Simulation summary

CuScS2(11-20)/Ag2SiS3(10-1) interface by r2SCAN+rVV10 with HSE06 band edges -> VBO (CuScS2 relative to Ag2SiS3) 0.520 eV, CBO (CuScS2 relative to Ag2SiS3) -0.139 eV
rubidium tetrachlorozincate (001)/Si2CN4(100) interface by r2SCAN+rVV10 with HSE06 band edges -> VBO (Rb2ZnCl4 relative to Si2CN4) -1.66 eV, CBO (Rb2ZnCl4 relative to Si2CN4) -1.46 eV
calcium fluoride (110)/rhombohedral lanthanum aluminate (10-14) interface by r2SCAN+rVV10 with HSE06 band edges -> VBO (CaF2 relative to LaAlO3) -2.84 eV, CBO (CaF2 relative to LaAlO3) 1.40 eV
P63/mmc GaSe(0001) on Pna21 MgGeN2(100) by r2SCAN+rVV10 with HSE06 band edges -> VBO (GaSe relative to MgGeN2) 0.913 eV, CBO (GaSe relative to MgGeN2) -1.46 eV